Calculated properties

At the r2SCAN linear response, mean field level, orthorhombic LiCa2CoN2 [Pmmm, No. 47] (transition: Néel) shows a mean-field Néel temperature by linear response of 1332 K.